Crystal; Case; Method; Remark; Binding energy (positive if bound) relative to interstitial F 5.5 Å into the amorphous SiO2 (Fermi level at the VBM of amorphous HfO2) [eV]; Binding energy (positive if bound) relative to interstitial F 5.5 Å into the amorphous SiO2 (Fermi level at mid-gap of amorphous HfO2) [eV]
F-decorated O vacancy near the interface of amorphous HfO2 on amorphous SiO2 (interface model 2); 0.3 angstroms inside the HfO2 (amorphous) from interface 1; DFT (r2SCAN); "one site in one model; a lower structure may be missing; not checked against measurements"; 2.48; 3.10